First-principles data

GdCrO₄ zircon, (1 1 0) surface, slab thickness = 10.1 Å by r2SCAN (remark: doubtful: it includes the strain energy of another functional's geometry) -> surface energy γ 0.8 J m⁻²
γ-InSe (R3m), As substituting for Se (site 1 of 2), 1 in 14 by rev-vdW-DF2 -> theoretical energy separation between the highest filled and lowest empty states 0.000 eV
Rb₂NbO₃F, (100) film, roughly 10 Å in thickness, outermost Rb sites occupied by Na by HSEsol -> ionization potential 5.8 eV
KInGe2O6 (C2/c), (001) surface, 5.4 Å film by r2SCAN -> EA 4.7 eV
FeNi2 (I4/mmm), (110) surface, 5.2 Å film by PBEsol -> surface energy γ 2.7 J m⁻²
orthorhombic Ta₆WMo₅ (Immm), (0 0 1) surface, slab thickness = 20.3 Å by HSE06 -> work function φ 4.7 eV
tetragonal Sc₂Cu₂Zn (P4/mbm) by r2SCAN -> DOS within ~0.2 eV of E_F 0.864 states/eV per atom
tetragonal CaZrCu₂ (P4/mmm) by LDA -> DOS within ~0.4 eV of E_F 0.815 states/eV per atom
rhombohedral SrCaNiZn (R3m), (11-20) surface, slab thickness = 6.3 Å by HSE06 -> work function φ 3.0 eV
cubic ordered Si₀.₅Sn₀.₃₇₅Ge₀.₁₂₅ (P-43m), Ga-on-Si substitution, dopant: Ga, 25% by r2SCAN -> cell parameter a 5.928 angstrom, mean dopant–neighbour distance over the 4 closest atoms 2.585 angstrom, relative variation of the volume per atom 1.475 %
tetragonal HfCu₄Zn₄ (I4/mmm), Li-on-Zn substitution, sublattice concentration 1/12 by LDA (remark: doubtful: it includes the strain energy of another functional's geometry) -> substitutional energy -0.1 eV
AgCl (R3m), Br substituting for Cl (site 2 of 3), 1 in 12 by r2SCAN -> mean dopant–neighbour distance over the 4 closest atoms 2.697 angstrom
orthorhombic Sc₃Cu₂Ga₃ (Cmcm), Sn-on-Ga substitution (10-fold site), sublattice concentration 1/18 by BEEF-vdW (remark: doubtful: it includes the strain energy of another functional's geometry) -> substitutional energy 0.3 eV
tetragonal MnPt₄Fe₅ (P4/m) by PBEsol+DMFT -> largest paramagnetic-state d-shell local moment at long times 3.494 μB, largest instantaneous d-shell magnetic moment 3.681 μB
monoclinic Cs₅F₄Cl (C2/m), (1 0 0) surface, slab thickness = 12.5 Å by HSE06 -> surface energy γ 0.2 J m⁻²
monoclinic Ga₂Al₄As₃Sb₃ (Pm) by HSE06 -> theoretical widest gap in the density of states around E_F 1.157 eV, theoretical energy separation between the highest filled and lowest empty states 1.157 eV